{"formula": "CeCuZn", "sg": "Imm2", "xc": "PBE", "remark": "doubtful", "net spin moment [μB per atom]": 0.23}
{"formula": "CuInGaO4", "sg": "R3m", "xc": "HSE06", "net spin moment [μB per atom]": 0.14}
{"formula": "ordered MnS0.5Se0.5", "sg": "P-6m2", "case": "+2% uniaxial deformation along [1-100]", "xc": "HSE03", "net spin moment [μB per atom]": 0.00}
{"formula": "Cr2OSeI2", "sg": "Pmm2", "xc": "rev-vdW-DF2", "net spin moment [μB per atom]": 1.00}
{"formula": "Sb2RuFeO6", "sg": "C2/m", "xc": "HSE03", "net spin moment [μB per atom]": 0.60}
{"formula": "CrOI", "case": "2D sheet", "xc": "PBEsol", "remark": "not the ground state", "net spin moment [μB per atom]": 1.00}
{"formula": "Fe4Co3Ni", "sg": "Im-3m", "case": "+1% uniaxial deformation along [111]", "xc": "PBE", "net spin moment [μB per atom]": 2.11}
{"formula": "Li3MnB3O7", "sg": "P-1", "xc": "PBE+U", "net spin moment [μB per atom]": 0.00}